CaCd(SeCN)$_4$ (space group P$\bar{1}$)
functional: r²SCAN
electronic permittivity: 3.48
lowest optical vibration at Γ: 34 cm⁻¹
highest vibration at Γ, with the longitudinal shift: 2193 cm⁻¹

Ba4PtSe3 (space group R-3m)
functional: r²SCAN
electronic permittivity: 5.68